Zr diffusion along the coincidence-site-lattice interface between Ru(0001) and Ti-terminated TiN(111), matched at 16:13 surface cells, rotated by 13.9°, TiN strained by 0.3% and 0.3% by GGA-PBEsol (remark: the same calculation in r2SCAN missed its lab check; an idealized interface) → energy of the substitutional Zr above the most stable state of Zr there 0.00 eV, energy of the pair of substitutional Zr and a vacancy on Ru sites above the most stable state of Zr there 1.38 eV